compound, case, method, result
pyrite iridium(IV) oxide, "Cd_{Ir}, Cd doping level: 6.25%", r²SCAN, a-axis length 4.906 angstrom; average distance from the impurity site to the 6 nearest atoms 2.174 angstrom; per-atom volume change ΔV/V0 1.538 %
Pt2SnSe6, "In_{Sn} in a sheet, sublattice concentration 1/4", r²SCAN, a-axis length 6.489 angstrom; distance between the outermost atomic planes 2.807 angstrom; average distance from the impurity site to the 6 nearest atoms 2.730 angstrom; relative change in area per atom 0.349 %